{"formula": "Fe8Ir", "sg": "I4/mmm, tetragonal", "xc": "vdW-DF-C09", "near-Fermi-level density of states (DOS, window half-width ≈ 0.2 eV) [states/eV per atom]": 0.853, "spin polarization near the Fermi level [%]": 26.10, "largest atomic spin magnetic moment [μB]": 2.479}
{"formula": "Cs2AgAuBr3Cl3", "sg": "Fmm2, orthorhombic", "xc": "DFT-r2SCAN", "atomic volume [A^3/atom]": 32.1}
{"formula": "rutile ruthenium oxide", "case": "cobalt incorporated on the ruthenium sublattice, 25% Co", "xc": "OFR2", "near-Fermi-level density of states (DOS, window half-width ≈ 0.4 eV) [states/eV per atom]": 0.575}
{"formula": "Sr3ScTi2O9", "sg": "P-3m1, trigonal", "case": "lanthanum incorporated on the strontium sublattice (site 2 of 2), 1 in 6", "xc": "DFT-r2SCAN", "substitutional energy [eV]": -3.48}
{"formula": "Cd2Sn2P3Sb", "sg": "C2, monoclinic", "xc": "DFT-r2SCAN", "directionally averaged hole effective mass (harmonic mean) [mₑ]": 0.105}
{"formula": "PdAl5", "sg": "I4/mcm, tetragonal", "xc": "DFT-r2SCAN", "near-Fermi-level density of states (DOS, window half-width ≈ 0.4 eV) [states/eV per atom]": 0.250}
{"formula": "BaSrIn4P4", "sg": "P2/m, monoclinic", "xc": "r2SCAN+D3(BJ)", "conduction-band effective mass [mₑ]": 0.09}
{"formula": "Zn2SnSiN4", "sg": "I-4, tetragonal", "xc": "DFT-r2SCAN", "lattice parameter along the a axis [Å]": 4.589, "lattice parameter c [Å]": 8.936}